## thortveitite-type scandium disilicate, XPS Si 2p3/2 signal
hybrid DFT (HSE06) results
binding energy relative to the valence band maximum: 98.32 eV

## Te4O9 (R-3), at 300 K
r2SCAN+rVV10 results
phonon frequency below which 50% of the heat is carried: 40 cm^-1
phonon frequency below which 90% of the heat is carried: 124 cm^-1